First-principles data

Formula & Symmetry & System & Method & Remark & Result \\
\hline
MoAg & Cmmm, no. 65 & +2.4% uniaxial strain along [100] & MACE-MPA-0 (machine-learned potential) & - & lowest optical phonon at the zone centre (negative if imaginary) 88.80 cm⁻¹ \\
Sn$_{3}$SSe$_{2}$ & P$\bar{3}$m1, no. 164 & - & MACE-MPA-0 (machine-learned potential) & - & lowest optical phonon at the zone centre (negative if imaginary) 24.01 cm⁻¹ \\
WSnS$_{4}$ & Imma, no. 74 & - & MACE-MPA-0 (machine-learned potential) & - & lowest optical phonon at the zone centre (negative if imaginary) -154.5 cm⁻¹ \\
Ga$_{2}$AlNSb$_{2}$ & P3m1, no. 156 & - & PET-OMat-S (machine-learned potential) & - & lowest optical phonon at the zone centre (negative if imaginary) 20.55 cm⁻¹ \\
Si$_{5}$C$_{3}$ & P$\bar{4}$3m, no. 215 & -1.5% biaxial strain in the (001) plane & non-SCC DFTB (tight binding) & - & lowest optical phonon at the zone centre (negative if imaginary) -178.4 cm⁻¹ \\
TiTaCo$_{3}$Al$_{3}$ & R$\bar{3}$m, no. 166 & - & MACE-MPA-0 (machine-learned potential) & - & lowest optical phonon at the zone centre (negative if imaginary) -66.98 cm⁻¹ \\
ScGaBiAlO$_{6}$ & R3, no. 146 & - & r2SCAN meta-GGA & - & lowest optical phonon at the zone centre (negative if imaginary) 129.8 cm⁻¹ \\
fluorite-type CoSi$_{2}$ & - & +2% uniaxial strain along [111] & SevenNet-0 (machine-learned potential) & - & lowest optical phonon at the zone centre (negative if imaginary) 217.0 cm⁻¹ \\
Hf2Pd & I4/mmm & - & GGA-PBEsol & - & lowest optical phonon at the zone centre (negative if imaginary) 114.8 cm⁻¹ \\
Zr$_{2}$WHfSi$_{4}$ & Pm, no. 6 & - & SevenNet-0 (machine-learned potential) & - & lowest optical phonon at the zone centre (negative if imaginary) 89.08 cm⁻¹ \\
ordered Ge$_{0.5}$Si$_{0.5}$O$_{2}$ & P2$_{1}$, no. 4 & - & r2SCAN meta-GGA & - & lowest optical phonon at the zone centre (negative if imaginary) 68.98 cm⁻¹ \\
Ga3Al2As4Sb & R3m & - & GGA-PBEsol & - & lowest optical phonon at the zone centre (negative if imaginary) 37.98 cm⁻¹ \\
Li6BiAs & P4/mmm & - & r2SCAN meta-GGA & doubtful & lowest optical phonon at the zone centre (negative if imaginary) 32.48 cm⁻¹ \\
ordered Ga$_{0.5}$Al$_{0.5}$As & P3m1, no. 156 & -1% biaxial strain in the (0001) plane & AM05 & - & lowest optical phonon at the zone centre (negative if imaginary) 62.98 cm⁻¹ \\
ZrOS & P213 & - & GGA-PBEsol & - & lowest optical phonon at the zone centre (negative if imaginary) 137.6 cm⁻¹; mean electronic relative permittivity 7.889; long-wavelength refractive index (mean over directions) 2.809; birefringence (extraordinary less ordinary index) 0.000 \\
MgGeSi$_{2}$O$_{7}$ & C2, no. 5 & - & rigid-ion Morse (force field) & - & lowest optical phonon at the zone centre (negative if imaginary) 32.97 cm⁻¹ \\